DFT results

tetragonal Hf5Si4(112) surface in P41212, No. 92 was studied in DFT-r2SCAN, where its surface energy equals 2.22 J m-2. The (10-12) surface of Sc2Hf3N4 in P-3m1 was studied in DFT-r2SCAN, where its surface energy equals 1.95 J m-2. Within DFT-r2SCAN, monoclinic Hf2ZrO(110) surface in Cc, No. 9 is found to have a surface energy of 2.09 J m-2. Within DFT-r2SCAN, the (102) surface of Tb2Al in Pnma is found to have a surface energy of 1.27 J m-2. trigonal CaZn4O5(11-20) surface in P3m1, No. 156 was studied in DFT-r2SCAN, where its surface energy equals 0.68 J m-2. hexagonal TbHTe(10-11) surface in P-6m2, No. 187 was studied in DFT-r2SCAN (remark: may be polar), where its surface energy equals 0.79 J m-2. Within DFT-r2SCAN, hexagonal ScCu3Ga2(10-14) surface in P63/mmc, No. 194 is found to have a surface energy of 1.35 J m-2. orthorhombic Zr2CuSi4(010) surface in Cmcm, No. 63 was studied in r2SCAN+rVV10, where its surface energy equals 2.02 J m-2. tetragonal SrCdBi2(107) surface in I4/mmm, No. 139 was studied in DFT-r2SCAN, where its surface energy equals 0.53 J m-2. tetragonal Ti5Te4(210) surface in I4/m, No. 87 was studied in DFT-PBEsol, where its surface energy equals 0.72 J m-2. Within DFT-r2SCAN, monoclinic V2WO8(201) surface in Cm, No. 8 (remark: may be polar) is found to have a surface energy of 0.59 J m-2. Within DFT-r2SCAN, ST12 germanium(101) surface is found to have a surface energy of 0.78 J m-2. In experiments on Ge (Fd-3m), the surface energy is 1.06 J/m² ({111} implied). Within DFT-r2SCAN, tetragonal Y4ZnSe3(100) surface in I4/mmm, No. 139 is found to have a surface energy of 0.69 J m-2. tetragonal Ti4Ni4Si7(321) surface in I4/mmm, No. 139 (no spin) was studied in DFT-r2SCAN, where its surface energy equals 2.13 J m-2. tetragonal Mg7NiO8(001) surface in P4/mmm, No. 123 was studied in r2SCAN+U, where its surface energy equals 1.07 J m-2. Within r2SCAN+rVV10, the (01-15) surface of HgPb2Sb2 in R-3m is found to have a surface energy of 0.31 J m-2.